Simulation summary

isolated neutral Ga–Ga atom pair, collision: head-on, energy: CM frame, electronic state: lowest found by scalar-relativistic MP2 (remark: not checked against measurements) -> distance of closest approach (at 1 eV) 1.832 Å, distance of closest approach (at 3 eV) 1.706 Å, distance of closest approach (at 10 eV) 1.493 Å, distance of closest approach (at 30 eV) 1.257 Å, distance of closest approach (at 100 eV) 1.003 Å, distance of closest approach (at 300 eV) 0.795 Å
the gas-phase dissociative electron attachment e⁻ + HfF2(OH) → HfF2⁻ + OH by r2SCAN-D4//ωB97X-D3(BJ) (remark: not checked against measurements) -> thermochemical threshold energy at 0 K 4.85 eV
gaseous CuCp, name: (cyclopentadienyl)copper by ωB97M-V without VV10//ωB97X-D3(BJ) (remark: not checked against measurements) -> mean static electronic polarizability 11.3 Å³
bare W(110), Mo(C6H6)2 adsorbed on a full inhibitor layer of acetylacetone (enol) (bound by Hacac → C5H7O2* + ½ H2; 2.7 per nm²), less one molecule per cell,, 1.48 nm² cell, gas at 10 Pa by transition-state theory on r2SCAN+rVV10 (remark: not checked against measurements; a structure isn't fully relaxed; with estimated vibrations) -> log10 of the equilibrium fractional coverage by the intact molecule, ignoring reactions (250 °C) 0.0